First-principles data

compound	space group	method	mean atomic volume [Å3/atom]
tetragonal Ag2ZnGeTe4	I-4	HSE06	30.8
rhombohedral CdGaSbTe	R3m	r2SCAN	31.9
monoclinic La4Co2Sn5	C2/m	r2SCAN	26.8
tetragonal LaTeCl	P4/nmm	HSE06+D3	27.1
cubic HfTi2N4	Fd-3m	r2SCAN	11.6
orthorhombic Ca5Bi3O	Cmcm	HSE06	28.2
Mn2Ga3	P-3m1	r2SCAN	16.0
rhombohedral Nd5Mg	R32	r2SCAN+rVV10	32.5